[DFT (PBEsol)] Na2Mn2AsSb [P4mm], Ge substituting for Sb, 1 in 4 (remark: not the ground state): a = 3.910 Å, lattice constant c = 7.489 Å, mean dopant–neighbour distance over the 4 closest atoms = 2.405 Å, change in average atomic volume = -1.073 %
[PBE+D3] GaBSb2 [P3m1], (11-20) facet, 4.0 Å film (remark: doubtful: it includes the strain energy of another functional's geometry): surface energy γ = 0.52 J/m2
[MACE-MPA-0+D3(BJ) (machine-learned potential)] In2TeSe [Cm]: enthalpy of formation = -0.38 eV/atom
[MACE-MPA-0+D3(BJ) (machine-learned potential)] BiAlS3 (bismuth aluminum sulfide) [P3m1], 2D sheet, 1 layer: enthalpy of formation = -0.67 eV/atom
[DFT (r2SCAN)] tetragonal HfO2, (100) facet, 5.4 Å film: calculated Eg (direct) = 3.011 eV; vs experiment: bulk HfO2 (phase not stated): smallest direct gap 5.9 eV
[MACE-MPA-0 (machine-learned potential)] Li2Na5AgO4 (lithium sodium silver oxide) [C2/m]: enthalpy of formation = -1.18 eV/atom
[DFT (PBEsol)] α-CuInSe2, Te_Se, 1 in 16: a = 5.800 Å, lattice constant c = 11.63 Å, mean dopant–neighbour distance over the 4 closest atoms = 2.651 Å, change in average atomic volume = 1.226 %
[optB86b-vdW] beta-GaSe [P63/mmc], sheet, 3 layers: EA = 4.27 eV; vs experiment: GaSe (phase not stated): electron affinity 3.35 eV
[DFT-LDA] TiCo6Si5Ge [P-6m2]: DOS within ~0.4 eV of EF = 0.682 states/eV per atom
[DFT (PBE)] TiPdSi2 [P21/m] (remark: doubtful: the average over energy may be far from the value at the Fermi level itself, and can even change the other way): DOS within ~0.4 eV of EF = 0.412 states/eV per atom
[DFT (PBE)] SrPbSi2O6 [P4/mmm] (remark: doubtful: it includes the strain energy of another functional's geometry): enthalpy of formation = -2.27 eV/atom
[DFT (PBE)] VW2N3 (vanadium tungsten nitride) [Amm2], neutral Va_N (next to 4 V and 2 W), 30-atom cell: DOS within ~0.4 eV of EF = 0.462 states/eV per atom
[WC] NaFeAs (sodium iron arsenide) [P4/nmm], (100) facet, 9.7 Å film (remark: doubtful): surface energy γ = 1.21 J/m2
[DFT (r2SCAN)] CaMg3 [Fm-3m], Au substituting for Mg (next to 8 Mg), 1 in 24: a = 7.393 Å, mean dopant–neighbour distance over the 8 closest atoms = 3.016 Å, change in average atomic volume = -2.418 %
[DFT (PBEsol)] AuO2 (gold oxide), (001)-oriented slab, about 7 Å thick: calculated E_gap = 0.00 eV
[DFT (PBE)] TaCo2Ag [P4/mmm]: a = 4.021 Å, lattice constant c = 3.381 Å